Calculated properties

Zr at the Σ5 (001) twist GB in bcc Mo (one solute atom per 0.99 nm²) was studied in r2SCAN meta-GGA (remark: this method missed its lab check), where its E_seg,min (from a bulk Mo substitutional site, negative if bound) equals -0.63 eV.